Calculated properties

Sr2CuTeO6 (I4/m) was studied in r²SCAN+U, where its magnetization M equals 0.0 μ_B/atom.
Within r²SCAN, MgNb2Ru3 (P4/mmm, #123) is found to have a magnetization M of 0.0 μ_B/atom.
Within r²SCAN, KY(SeO4)2 (I-4, #82) is found to have a magnetization M of 0.0 μ_B/atom.
BiMgS2Br (C2/m, #12) was studied in r²SCAN, where its magnetization M equals 0.0 μ_B/atom.
Within r²SCAN, CoPd (Cmcm, #63) is found to have a magnetization M of 1.2 μ_B/atom. As measured, CoPd (phase not stated) has a saturation moment per atom of 1.16 μB.
Within r²SCAN+rVV10, Ti5SiSb2 (I4/mcm) is found to have a magnetization M of 0.0 μ_B/atom.
Within r²SCAN, Sb7O6F9 (Aem2) is found to have a magnetization M of 0.0 μ_B/atom.
Ge3TeS2 (P3m1, #156) was studied in vdW-DF3-opt2, where its magnetization M equals 0.0 μ_B/atom.
Within r²SCAN, alpha-sodium carbonate is found to have a magnetization M of 0.0 μ_B/atom.
Na2Al2O(BO3)2 (P-31c, #163) was studied in r²SCAN, where its magnetization M equals 0.0 μ_B/atom.
Within r²SCAN+rVV10, Rb3PaSe4 (Cmmm) is found to have a magnetization M of 0.0 μ_B/atom.
NaBa3O (P63/mmc, #194) was studied in r²SCAN, where its magnetization M equals 0.0 μ_B/atom.
Within r²SCAN+rVV10, Zr10Ga3Sb3 (P-62m) is found to have a magnetization M of 0.0 μ_B/atom.
Within r²SCAN+rVV10, Hg2GeTe4 (I-42m) is found to have a magnetization M of 0.0 μ_B/atom.
SrEu4O5 (I4/m, #87) was studied in r²SCAN, where its magnetization M equals 2.8 μ_B/atom.
Hg3SeS2 (C2, #5) was studied in r²SCAN, where its magnetization M equals 0.0 μ_B/atom.